Task: estimate the DFT (r2SCAN) result for N on S's site next to Ta on W's site in 2H-WS2 (space group P63/mmc) (2H polytype, at the measured lattice, charge 0, Cs symmetry, local vibrational mode: the highest of 4).
Answer: proportion of the vibrational mode's kinetic energy localised on the nitrogen of the defect 0.93 and angle of the mode eigenvector to the crystallographic c axis at the defect's nitrogen atom 36 °

Task: estimate the DFT (r2SCAN) result for V_{Ga}–B_{Ga} in gallium nitride (charge 0, C1 symmetry, local vibrational mode: the 4th highest of 6, in a phonon gap) (remark: the ground state's spin is unsure).
Answer: proportion of the vibrational mode's kinetic energy localised on the boron of the defect 0.23, fraction of the mode's kinetic energy on an N atom 1.65 Å from the defect's B (larger fraction of 2 such atoms) 0.19, squared amplitude of the normalised mass-weighted eigenvector on one N atom at a distance of 1.67 Å from the defect B 0.15, kinetic energy distribution (KED) fraction for the more weakly contributing of 2 N atoms located 1.65 Å from the defect B 0.12, squared amplitude of the normalised mass-weighted eigenvector on one N atom at a distance of 1.59 Å from the defect B 0.12 and angle of the mode eigenvector to the crystallographic c axis at the defect's boron atom 45 °